DFT results

r²SCAN gives Pd8AuSn2 (No. 71) a cell volume per atom of 17 Å^3/atom.

BEEF-vdW predicts that the (110) surface of HfIr5Al4 (P4/mmm) (4.2 Å film) has a work function of 4.9 eV.

MACE-MPA-0 (machine-learned potential) gives the neutral point defect V_Te (site 3 of 5) in Zr2Pd3Te10 (No. 2) (30-atom supercell, elemental reference states) (remark: doubtful: it includes the strain energy of another functional's geometry) a formation energy E_f of 0.3 eV.

vdW-DF2 gives TaMoSi (No. 62) an electronic density of states near the Fermi level (within about 0.4 eV) of 0.720 states/eV per atom.

rev-vdW-DF2 gives the neutral point defect Ge_Sn (site 1 of 6) in Sn3Ge4 (No. 8) (42-atom host supercell) a theoretical energy gap between occupied and unoccupied states of 0.000 eV.

GGA-PBEsol predicts that a (100) surface slab of YPdBC (about 9 Å thick, orientation given in the ordered crystal's axes, with copper in place of the outermost palladium) has a nearest-neighbor distance averaged over all atoms of 1.858 angstrom, a thickness t measured between outermost atomic centres of 7.280 angstrom and a substituent–host NN distance in the slab of 2.131 angstrom.

HSE gives a neutral O interstitial in Ga7AlAs2Sb6 (Cm) (32-atom cell) a theoretical largest eigenvalue gap in the neighborhood of the Fermi level of 0.895 eV and a theoretical energy gap between occupied and unoccupied states of 0.895 eV.

WC predicts that Ti4PtZn (No. 123) has an electronic density of states near the Fermi level (within about 0.2 eV) of 0.736 states/eV per atom.

GGA-PBEsol predicts that Al substituting for In (site 2 of 4) in In4NAs3 (P21) (1 in 16) has a ΔE_sub of -0.8 eV.

PET-MAD-S 1.6+D3(BJ) (machine-learned potential) predicts that the YSeF(10-10) surface (No. 194) (10.5 Å slab) has a specific surface energy of 1.1 J/m2.

HSE gives the MgCd3SSe3(010) surface (No. 8) (4.2 Å slab) a theoretical lowest direct band-gap energy E_dir of 3.323 eV.

DD-RSH-CAM predicts that the point defect P_Se (site 4 of 4) in Ga3Se2S (No. 156) (site fraction 1/12) has a theoretical largest eigenvalue gap in the neighborhood of the Fermi level of 1.036 eV and a maximum spin magnetic moment on a single atom of 0.221 μ_B.